Computed values

Within GGA-PBEsol, BaAc3Cu2N4 [Amm2] (compare: mixture) is found to have a PBEsol equilibrium volume of 19.07 Å3/atom and a PBEsol formation energy of -0.816 eV per atom.
cubic Y4Rh3Pd9 [Pm-3m, No. 221] was studied in r²SCAN, where its volume per atom equals 17.0 Å3/atom.
monoclinic Mo24Si47 [C2, No. 5] (nonmagnetic calculation) was studied in r²SCAN, where its crystal density equals 6.30 g/cm^3, its cohesive energy of the solid equals 5.42 eV per atom and its DOS at EF equals 0.26 per eV per atom.
Within PBEsol against the same mixture relaxed again, monoclinic AgAl4O7 [C2/m, No. 12] (compare: mixture) is found to have an E(compound) − E(competing-phase mixture) in PBEsol of 78 meV per atom.
Within r2SCAN+rVV10, a (001)-oriented triclinic GdBi15Te16Se16 surface [P1, No. 1] is found to have a surface energy σ of 0.39 J m-2.
Within the study of doping limits (r2SCAN, against HSE06's band edges), tetragonal LiCu2SbS4 [I-4, No. 82] is found to have a p-type pinning energy relative to the VBM of -0.40 eV and an upper limit of the Fermi level under n-type doping, measured down from the CBM of 0.12 eV.
rhombohedral NaBiSe2 [R-3m, No. 166] was studied in r2SCAN+rVV10, where its E_form equals -0.86 eV per atom.
Within RPBE, a (010)-oriented orthorhombic Fe23B6 surface [Cmmm, No. 65] is found to have an E_ads(N) from RPBE of -1.00 eV.
cubic HfNb3C3 [I4132, No. 214] was studied in r²SCAN, where its incompressibility equals 234 GPa.
Within r²SCAN, a (210)-oriented orthorhombic KAcSiO4 surface [Pnma, No. 62] is found to have a surface energy σ of 0.82 J m-2.
trigonal chromium ditelluride [P-3m1, No. 164] was studied in r2SCAN+rVV10 (remark: the magnetic order is undecided), where its total magnetic moment per atom equals 0.00 μB per atom. When CrTe2 (1T, P-3m1) is measured, the saturation moment per atom is 1 μB (film, 5 K, approximate, 7 monolayers thick, MBE-grown, XMCD).
tetragonal Mg5RhPd5Pb [P4/nmm, No. 129] was studied in r²SCAN, where its total magnetic moment per atom equals 0.00 μB per atom.
a (001)-oriented tetragonal barium cyanamide surface [I4/mcm, No. 140] was studied in r²SCAN, where its surface energy σ equals 0.68 J m-2.
a (211)-oriented cubic ScHfFe4 surface [F-43m, No. 216] was studied in r²SCAN, where its surface energy σ equals 2.38 J m-2.
Within HSE, Mg27Te16Se7S4 [F-43m] is found to have a calculated band gap Eg of 2.83 eV.
RbSc10O3 [R3m] was studied in r²SCAN (remark: the magnetic order is undecided), where its maximum atomic magnetic moment μ_max equals 0.47 μB, its saturation magnetisation μ_0M_s equals 0.12 T, its magnitude of the spin polarisation P at the Fermi energy equals 18 % and its ferromagnetic stabilization energy relative to the lowest competing magnetic order equals -3 meV per magnetic atom.